Simulation summary

Calculations on Ru3ZrC (No. 221) with DFT-r2SCAN yield a density ρ of 9.99 g/cc, an E_hull (compound itself excluded from the hull) of 30 meV atom⁻¹, a cohesive energy of the solid of 6.81 eV/atom and a N(E_F) of 0.27 per eV per atom.
With r2SCAN+rVV10, we obtain for AuAg2I3 (No. 36) a density ρ of 6.80 g/cc, an E_hull (compound itself excluded from the hull) of 36 meV atom⁻¹ and a cohesive energy of the solid of 2.58 eV/atom.
Calculations on CrLi3O4Cl (No. 129) with DFT-r2SCAN yield a density ρ of 2.66 g/cc, an E_hull (compound itself excluded from the hull) of 15 meV atom⁻¹ and a cohesive energy of the solid of 4.43 eV/atom.
Calculations on rucklidgeite (PbBi2Te4) (R-3m) with r2SCAN+rVV10 yield a density ρ of 7.78 g/cc and a cohesive energy of the solid of 2.94 eV/atom. In experiments on it, the density is 7.93 g/cm³ (trigonal, X-ray density).
Calculations on AuMnF5 (No. 8) with r2SCAN+U yield a density ρ of 4.65 g/cc and an E_hull (compound itself excluded from the hull) of 187 meV atom⁻¹.
Calculations on CsLiSO4 (P63) with DFT-r2SCAN yield a density ρ of 3.42 g/cc, an E_hull (compound itself excluded from the hull) of 10 meV atom⁻¹ and a cohesive energy of the solid of 4.42 eV/atom.
Calculations on BaRh2Sn2 (I4/mmm) (no spin) with DFT-r2SCAN yield a density ρ of 7.94 g/cc, a cohesive energy of the solid of 4.55 eV/atom and a N(E_F) of 0.337 per eV per atom.
Calculations on CuLuSe2 (No. 14) with r2SCAN+D4 yield a density ρ of 8.19 g/cc. When CuLuSe2 (trigonal, P-3) is measured, the density is 7.35 g/cm³ (X-ray).